First-principles data

With HSE06@PBE, we obtain for B3P2As in Imm2 a calculated smallest valence-to-conduction band gap at the same k-point of 2.583 eV.
With DFT-PBEsol, we obtain for YSc2Al2N5 in Immm a calculated smallest valence-to-conduction band gap at the same k-point of 0.725 eV.